First-principles data

## monoclinic HfO2 in P21/c, Si on Hf's site next to Si on Hf's site, charge +1, spin 1/2, about C1 symmetry, nucleus: Si with 5 O at 1.70 to 1.89 Å, part of the defect, 1.75 Å from the atom with the most spin
r²SCAN on HSE06 geometries results
N↑ − N↓ in the atom's Voronoi cell: -0.007 electrons